With r²SCAN+rVV10 with HSE06 band edges, we obtain for PbBi2Te4 on Bi2Te2S a conduction band offset ΔEc (positive if lower in Bi2Te2S) of -0.090 eV.

With r²SCAN+rVV10 with HSE06 band edges, we obtain for ZrNCl on PbI2 a conduction band offset ΔEc (positive if lower in PbI2) of -0.215 eV.

Calculations on monolayer BiTeCl stacked on monolayer PtO2 with r²SCAN+rVV10 with HSE06 band edges yield a conduction band offset ΔEc (positive if lower in PtO2) of -1.119 eV.

Calculations on monolayer BiClTe stacked on monolayer HfS3 with r²SCAN+rVV10 with HSE06 band edges yield a conduction band offset ΔEc (positive if lower in HfS3) of 0.092 eV.

With r²SCAN+rVV10 with HSE06 band edges, we obtain for monolayer GeBi2Te4 stacked on monolayer SnSe2 a conduction band offset ΔEc (positive if lower in SnSe2) of 0.134 eV.

Calculations on monolayer CdI2 stacked on monolayer PbI2 with r²SCAN+rVV10 with HSE06 band edges yield a conduction band offset ΔEc (positive if lower in PbI2) of 0.776 eV.

With r²SCAN+rVV10 with HSE06 band edges, we obtain for PbI2 on PtTeS a conduction band offset ΔEc (positive if lower in PtTeS) of 0.848 eV.

With r²SCAN+rVV10 with HSE06 band edges, we obtain for monolayer PbBi2Te4 stacked on monolayer BiTeBr (remark: unreliable, as it has next to no gap) a conduction band offset ΔEc (positive if lower in BiTeBr) of 0.554 eV.

Calculations on BiClTe on WSeTe with r²SCAN+rVV10 with HSE06 band edges yield a conduction band offset ΔEc (positive if lower in WSeTe) of -1.327 eV.

With r²SCAN+rVV10 with HSE06 band edges, we obtain for monolayer PbI2 stacked on monolayer SiH a conduction band offset ΔEc (positive if lower in SiH) of -1.667 eV.

With r²SCAN+rVV10 with HSE06 band edges, we obtain for PbI2 on PtO2 a conduction band offset ΔEc (positive if lower in PtO2) of 0.366 eV.

Calculations on monolayer SnSb2Te4 stacked on monolayer Bi2Te2S with r²SCAN+rVV10 with HSE06 band edges (remark: unreliable, as it has next to no gap) yield a conduction band offset ΔEc (positive if lower in Bi2Te2S) of 0.531 eV.

With r²SCAN+rVV10 with HSE06 band edges, we obtain for monolayer MoSeS stacked on monolayer Bi2Te3 a conduction band offset ΔEc (positive if lower in Bi2Te3) of 0.834 eV.

Calculations on GeBi2Te4 on BiTeCl with r²SCAN+rVV10 with HSE06 band edges (remark: unreliable, as it has next to no gap) yield a conduction band offset ΔEc (positive if lower in BiTeCl) of 0.986 eV.

With r²SCAN+rVV10 with HSE06 band edges, we obtain for BiBrTe on MgAl2Se4 a conduction band offset ΔEc (positive if lower in MgAl2Se4) of -1.327 eV.

With r²SCAN+rVV10 with HSE06 band edges, we obtain for monolayer PbBi2Te4 stacked on monolayer HfS3 a conduction band offset ΔEc (positive if lower in HfS3) of -0.450 eV.

With r²SCAN+rVV10 with HSE06 band edges, we obtain for monolayer WSeTe stacked on monolayer BiTeI (remark: unreliable, as it has next to no gap) a conduction band offset ΔEc (positive if lower in BiTeI) of 2.095 eV.

Calculations on monolayer SnS2 stacked on monolayer BiTeBr with r²SCAN+rVV10 with HSE06 band edges yield a conduction band offset ΔEc (positive if lower in BiTeBr) of 0.771 eV.

Calculations on monolayer GeBi2Te4 stacked on monolayer Bi2Te2Se with r²SCAN+rVV10 with HSE06 band edges yield a conduction band offset ΔEc (positive if lower in Bi2Te2Se) of 0.290 eV.

With r²SCAN+rVV10 with HSE06 band edges, we obtain for monolayer PbFI stacked on monolayer PbI2 a conduction band offset ΔEc (positive if lower in PbI2) of 0.138 eV.

Calculations on monolayer PdS2 stacked on monolayer PtTe2 with r²SCAN+rVV10 with HSE06 band edges (remark: this method missed its lab check) yield a conduction band offset ΔEc (positive if lower in PtTe2) of -0.041 eV.

Calculations on monolayer Bi2Se3 stacked on monolayer WS2 with r²SCAN+rVV10 with HSE06 band edges yield a conduction band offset ΔEc (positive if lower in WS2) of -1.657 eV.

Calculations on SnS2 on BiTeI with r²SCAN+rVV10 with HSE06 band edges yield a conduction band offset ΔEc (positive if lower in BiTeI) of 0.426 eV.

Calculations on monolayer PbBi2Te4 stacked on monolayer PtSTe with r²SCAN+rVV10 with HSE06 band edges (remark: unreliable, as it has next to no gap) yield a conduction band offset ΔEc (positive if lower in PtSTe) of -1.256 eV.